Compound & Space group & Case & Method & Remark & Result \\
\hline
CdMnO2 & R-3m & - & LDA & - & mean carrier speed at the Fermi energy 2.333 10⁵ m/s; largest on-site spin moment 4.346 μB \\
AgCuAl2 & R3m & +2% (11-20) biaxial strain & r²SCAN & doubtful & mean carrier speed at the Fermi energy 8.519 10⁵ m/s \\
hcp Pd & - & - & AM05 & - & mean carrier speed at the Fermi energy 2.356 10⁵ m/s \\
L12 LaSn3 & - & under uniaxial strain of +0.75% in the [001] direction & PBEsol & - & mean carrier speed at the Fermi energy 6.159 10⁵ m/s; energy difference ΔE with respect to the unstrained lattice 0.297 meV atom⁻¹; tension-positive uniaxial stress 0.440 GPa \\
GaInNSb & R3m & - & r²SCAN & doubtful & mean carrier speed at the Fermi energy 10.72 10⁵ m/s \\
TiMoN2 & P-3m1 & on the lattice of ZrMoN2 & LDA & - & mean carrier speed at the Fermi energy 3.429 10⁵ m/s \\
CoMn & Pmmn & - & PBEsol & doubtful & mean carrier speed at the Fermi energy 2.449 10⁵ m/s \\
LiNiO2 & C2/m & +1.5% (100) biaxial strain & PBEsol & - & mean carrier speed at the Fermi energy 1.469 10⁵ m/s; spin polarization near the Fermi level 98.48 %; largest on-site spin moment 0.708 μB; energy difference ΔE with respect to the unstrained lattice 2.885 meV atom⁻¹ \\
HfN & P63/mmc & P63/mmc before relaxation & WC & doubtful & mean carrier speed at the Fermi energy 5.074 10⁵ m/s \\
HgAl3 & P-6m2 & - & LDA & doubtful & mean carrier speed at the Fermi energy 10.60 10⁵ m/s \\
SbNbCSn & P3m1 & pressure: 0.5 GPa & r2SCAN+rVV10 & - & mean carrier speed at the Fermi energy 4.031 10⁵ m/s \\
AuTlAsCl & P3m1 & pressure: 2 GPa & LDA & doubtful & mean carrier speed at the Fermi energy 3.193 10⁵ m/s \\